Simulation summary

We ran Boltzmann equation in PET-MAD, on a structure that the potential relaxed and DFT didn't on the rubidium copper zirconium selenide Rb₂Cu₂ZrSe₄ (space group C2/m) (temperature: 300) and found that its Tr(κ_L)/3 at room temperature (BTE, ML interatomic potential) is 1.26 W/m·K, its largest eigenvalue of the κ_l tensor at room temperature (MLIP + BTE) is 1.66 W/m·K, its lattice contribution to the thermal conductivity at room temperature, minimized over direction (Boltzmann equation, ML interatomic potential) is 0.78 W/m·K, its max-to-min anisotropy ratio of the phonon thermal conductivity at room temperature from BTE calculations with a machine-learned force field is 2.14, its Tr(κ_L)/3 of the isotope-pure crystal at room temperature from the phonon Boltzmann equation with an ML interatomic potential is 1.26 W/m·K and its average phonon linewidth-to-frequency ratio at room temperature from the Boltzmann transport equation with a machine-learned interatomic potential is 4.8 %.
When the palladium platinum sulfide PdPt₂S₆ (space group P-31m) (temperature: 300) is calculated with Boltzmann equation in PET-MAD, on a structure that the potential relaxed and DFT didn't, the Tr(κ_L)/3 at room temperature (BTE, ML interatomic potential) is 56.94 W/m·K, the largest eigenvalue of the κ_l tensor at room temperature (MLIP + BTE) is 83.28 W/m·K, the lattice contribution to the thermal conductivity at room temperature, minimized over direction (Boltzmann equation, ML interatomic potential) is 4.28 W/m·K, the max-to-min anisotropy ratio of the phonon thermal conductivity at room temperature from BTE calculations with a machine-learned force field is 19.47, the Tr(κ_L)/3 of the isotope-pure crystal at room temperature from the phonon Boltzmann equation with an ML interatomic potential is 60.05 W/m·K and the average phonon linewidth-to-frequency ratio at room temperature from the Boltzmann transport equation with a machine-learned interatomic potential is 0.2 %.
We ran Boltzmann equation in PET-OMat, on a structure that the potential relaxed and DFT didn't on the lithium samarium copper arsenide Li₂Sm₂CuAs₃ (space group P6₃mc) (temperature: 300) and found that its Tr(κ_L)/3 at room temperature (BTE, ML interatomic potential) is 3.40 W/m·K, its largest eigenvalue of the κ_l tensor at room temperature (MLIP + BTE) is 4.32 W/m·K, its lattice contribution to the thermal conductivity at room temperature, minimized over direction (Boltzmann equation, ML interatomic potential) is 1.58 W/m·K, its max-to-min anisotropy ratio of the phonon thermal conductivity at room temperature from BTE calculations with a machine-learned force field is 2.73, its Tr(κ_L)/3 of the isotope-pure crystal at room temperature from the phonon Boltzmann equation with an ML interatomic potential is 3.46 W/m·K and its average phonon linewidth-to-frequency ratio at room temperature from the Boltzmann transport equation with a machine-learned interatomic potential is 1.8 %.
We ran Boltzmann equation in PET-MAD, on a structure that the potential relaxed and DFT didn't on Th₂PON (space group P3m1) (temperature: 300) and found that its Tr(κ_L)/3 at room temperature (BTE, ML interatomic potential) is 12.26 W/m·K, its largest eigenvalue of the κ_l tensor at room temperature (MLIP + BTE) is 12.94 W/m·K, its lattice contribution to the thermal conductivity at room temperature, minimized over direction (Boltzmann equation, ML interatomic potential) is 10.89 W/m·K, its max-to-min anisotropy ratio of the phonon thermal conductivity at room temperature from BTE calculations with a machine-learned force field is 1.19, its Tr(κ_L)/3 of the isotope-pure crystal at room temperature from the phonon Boltzmann equation with an ML interatomic potential is 12.26 W/m·K and its average phonon linewidth-to-frequency ratio at room temperature from the Boltzmann transport equation with a machine-learned interatomic potential is 1.2 %.
When marcasite-type RuTe2 (space group Pnnm) (temperature: 300) is calculated with Boltzmann equation in PET-OMAD (on a structure that the potential relaxed and DFT didn't), the Tr(κ_L)/3 at room temperature (BTE, ML interatomic potential) is 19.90 W/m·K, the largest eigenvalue of the κ_l tensor at room temperature (MLIP + BTE) is 22.30 W/m·K, the lattice contribution to the thermal conductivity at room temperature, minimized over direction (Boltzmann equation, ML interatomic potential) is 18.6 W/m·K, the max-to-min anisotropy ratio of the phonon thermal conductivity at room temperature from BTE calculations with a machine-learned force field is 1.20, the Tr(κ_L)/3 of the isotope-pure crystal at room temperature from the phonon Boltzmann equation with an ML interatomic potential is 21.60 W/m·K and the average phonon linewidth-to-frequency ratio at room temperature from the Boltzmann transport equation with a machine-learned interatomic potential is 0.3 %.
We ran Boltzmann equation in PET-MAD, on a structure that the potential relaxed and DFT didn't on LuCo2AlO6 (space group Cmcm) (temperature: 300) and found that its Tr(κ_L)/3 at room temperature (BTE, ML interatomic potential) is 21.76 W/m·K, its largest eigenvalue of the κ_l tensor at room temperature (MLIP + BTE) is 26.82 W/m·K, its lattice contribution to the thermal conductivity at room temperature, minimized over direction (Boltzmann equation, ML interatomic potential) is 11.97 W/m·K, its max-to-min anisotropy ratio of the phonon thermal conductivity at room temperature from BTE calculations with a machine-learned force field is 2.24, its Tr(κ_L)/3 of the isotope-pure crystal at room temperature from the phonon Boltzmann equation with an ML interatomic potential is 21.78 W/m·K and its average phonon linewidth-to-frequency ratio at room temperature from the Boltzmann transport equation with a machine-learned interatomic potential is 0.8 %.
We ran Boltzmann equation in PET-MAD, on a structure that the potential relaxed and DFT didn't on RePCl (space group P2₁/c) (temperature: 300) and found that its Tr(κ_L)/3 at room temperature (BTE, ML interatomic potential) is 8.20 W/m·K, its largest eigenvalue of the κ_l tensor at room temperature (MLIP + BTE) is 9.73 W/m·K, its lattice contribution to the thermal conductivity at room temperature, minimized over direction (Boltzmann equation, ML interatomic potential) is 7.01 W/m·K, its max-to-min anisotropy ratio of the phonon thermal conductivity at room temperature from BTE calculations with a machine-learned force field is 1.39, its Tr(κ_L)/3 of the isotope-pure crystal at room temperature from the phonon Boltzmann equation with an ML interatomic potential is 8.32 W/m·K and its average phonon linewidth-to-frequency ratio at room temperature from the Boltzmann transport equation with a machine-learned interatomic potential is 0.9 %.
We ran Boltzmann equation in PET-MAD, on a structure that the potential relaxed and DFT didn't on La₂O₂Se (space group I4/mmm) (temperature: 300) and found that its Tr(κ_L)/3 at room temperature (BTE, ML interatomic potential) is 8.81 W/m·K, its largest eigenvalue of the κ_l tensor at room temperature (MLIP + BTE) is 11.46 W/m·K, its lattice contribution to the thermal conductivity at room temperature, minimized over direction (Boltzmann equation, ML interatomic potential) is 3.52 W/m·K, its max-to-min anisotropy ratio of the phonon thermal conductivity at room temperature from BTE calculations with a machine-learned force field is 3.26, its Tr(κ_L)/3 of the isotope-pure crystal at room temperature from the phonon Boltzmann equation with an ML interatomic potential is 8.93 W/m·K and its average phonon linewidth-to-frequency ratio at room temperature from the Boltzmann transport equation with a machine-learned interatomic potential is 1.5 %.
When Cs3TaO8 (space group I-42m) (temperature: 300) is calculated with Boltzmann equation in PET-MAD, on a structure that the potential relaxed and DFT didn't, the Tr(κ_L)/3 at room temperature (BTE, ML interatomic potential) is 0.79 W/m·K, the largest eigenvalue of the κ_l tensor at room temperature (MLIP + BTE) is 0.82 W/m·K, the lattice contribution to the thermal conductivity at room temperature, minimized over direction (Boltzmann equation, ML interatomic potential) is 0.74 W/m·K, the max-to-min anisotropy ratio of the phonon thermal conductivity at room temperature from BTE calculations with a machine-learned force field is 1.10, the Tr(κ_L)/3 of the isotope-pure crystal at room temperature from the phonon Boltzmann equation with an ML interatomic potential is 0.79 W/m·K and the average phonon linewidth-to-frequency ratio at room temperature from the Boltzmann transport equation with a machine-learned interatomic potential is 5.2 %.
When CdCN2 (space group P63/mmc) (temperature: 300) is calculated with Boltzmann equation in PET-MAD (on a structure that the potential relaxed and DFT didn't), the Tr(κ_L)/3 at room temperature (BTE, ML interatomic potential) is 5.40 W/m·K, the largest eigenvalue of the κ_l tensor at room temperature (MLIP + BTE) is 6.00 W/m·K, the lattice contribution to the thermal conductivity at room temperature, minimized over direction (Boltzmann equation, ML interatomic potential) is 5.10 W/m·K, the max-to-min anisotropy ratio of the phonon thermal conductivity at room temperature from BTE calculations with a machine-learned force field is 1.17, the Tr(κ_L)/3 of the isotope-pure crystal at room temperature from the phonon Boltzmann equation with an ML interatomic potential is 5.50 W/m·K and the average phonon linewidth-to-frequency ratio at room temperature from the Boltzmann transport equation with a machine-learned interatomic potential is 4.2 %.
We ran Boltzmann equation in PET-MAD, on a structure that the potential relaxed and DFT didn't on the cesium sodium thorium phosphide Cs₄NaThP₃ (space group C2/m) (temperature: 300) and found that its Tr(κ_L)/3 at room temperature (BTE, ML interatomic potential) is 0.35 W/m·K, its largest eigenvalue of the κ_l tensor at room temperature (MLIP + BTE) is 0.44 W/m·K, its lattice contribution to the thermal conductivity at room temperature, minimized over direction (Boltzmann equation, ML interatomic potential) is 0.29 W/m·K, its max-to-min anisotropy ratio of the phonon thermal conductivity at room temperature from BTE calculations with a machine-learned force field is 1.52, its Tr(κ_L)/3 of the isotope-pure crystal at room temperature from the phonon Boltzmann equation with an ML interatomic potential is 0.35 W/m·K and its average phonon linewidth-to-frequency ratio at room temperature from the Boltzmann transport equation with a machine-learned interatomic potential is 6.1 %.
When Sr2ZnAs2 (space group Ibam) (temperature: 300) is calculated with Boltzmann equation in PET-MAD, on a structure that the potential relaxed and DFT didn't, the Tr(κ_L)/3 at room temperature (BTE, ML interatomic potential) is 1.78 W/m·K, the largest eigenvalue of the κ_l tensor at room temperature (MLIP + BTE) is 2.12 W/m·K, the lattice contribution to the thermal conductivity at room temperature, minimized over direction (Boltzmann equation, ML interatomic potential) is 1.39 W/m·K, the max-to-min anisotropy ratio of the phonon thermal conductivity at room temperature from BTE calculations with a machine-learned force field is 1.53, the Tr(κ_L)/3 of the isotope-pure crystal at room temperature from the phonon Boltzmann equation with an ML interatomic potential is 1.79 W/m·K and the average phonon linewidth-to-frequency ratio at room temperature from the Boltzmann transport equation with a machine-learned interatomic potential is 2.4 %.